Calculations on an O atom (bonded to 4 In at 2.17 to 2.36 Å) in amorphous ternary oxide containing indium and zinc in a mole ratio of 2 to 1 (melt-quench model no. 8, without defects) with r2SCAN meta-GGA (remark: such values missed their lab check; a learned potential made the glass) yield a NQCC C_Q for ¹⁷O of 1.82 MHz and an electric field gradient asymmetry parameter of 0.41. Calculations on a Zn atom (bonded to 2 O of the surface) of the adsorbed product of the step O-H* + O-Zn(OH)* → (O)2Zn* + H2O (earlier: ZnMe2 binds at O-H and loses Me as CH4, then H2O replaces the grafted group's Me with OH, releasing CH4) on amorphous SiO2 surface at a coverage of 4.1 OH per nm² (adsorbed at a surface density of 0.69 × 10¹⁴ per cm²) with HSE06 ΔSCF on r2SCAN+rVV10 geometries (remark: its lab check passed, but had no case like this; one small patch, and a learned potential made the glass; the surface is metastable, as it has a lower form; its calibration, in a metal, may not carry over; the product may have lower forms) yield a Zn 2p3/2 core-level binding energy (CLBE, from the surface's pre-adsorption vacuum level, aligned to one measured peak) of 1029.16 eV. With HISS, we obtain for a Si vacancy near the interface of Al2O3 on 4H-SiC(0001) (0.8 Å into the 4H-SiC from interface 1, the Si face, (0001), of 4H-SiC against Al2O3, at a site bonded to 3 C + 1 O) (remark: one site in one model; shallow levels aren't counted; the defect moves or rebonds away from this site) a stable charge state at the VBM of 4H-SiC of 2 e and a stable charge q for a Fermi energy at the 4H-SiC conduction-band edge of -4 e. Calculations on cobalt (P63/mmc) (tensile loading in the [2-1-10] direction, uniaxial stress state) with DFT (PBEsol) yield a σ_true (tension, ε = 8.8%) of 13.2 GPa and a σ_true (tension, ε = 10%) of 12.8 GPa.